Simulation summary

compound, space group, case, theory, wire-grid extinction ratio at 193 nm [dB], wire-grid transmittance at 193 nm [%]
BaIrIn6, Immm, -, "Meep, on r²SCAN", 7.0, 25
Al2BiAs, I-42d, -, "Meep, on r²SCAN+rVV10 with the gap of HSE06", 15.8, 33
MnFe4Ga, P-1, -, "Meep, on r²SCAN", 19.5, 27
Y6BiO12, R-3, -, "Meep, on r²SCAN", 10.0, 42
IrSbSe4, C2/m, -, "Meep, on r²SCAN+rVV10 with the gap of HSE06", 21.7, 31
α-MnMoO4, C2/m, "gap: own, wavelength: 193, period: 100, width: 30, height: 150", "Meep, on r²SCAN+U", 21.4, 31
Fe8Zn, I4/mmm, -, "Meep, on r²SCAN", 10.8, 23
Sb3TeSe3, I-43m, -, "Meep, on r²SCAN+rVV10", 7.8, 21
BaLa2Cu2O6, I4/mmm, -, "Meep, on r²SCAN+U with the gap of HSE06", 12.2, 48